crystal & symmetry & method & single-layer total magnetization [μB per formula unit] & monolayer thickness excluding van der Waals radii [angstrom] & lattice strain on going from bulk to free-standing monolayer [%] & bulk interlayer spacing [angstrom] & minimum interlayer atom–atom distance [angstrom] \\
\hline
Cr2TiSe6 & No. 12 & r²SCAN+rVV10 & 4.77 & 3.14 & -1.2 & 6.11 & 3.59 \\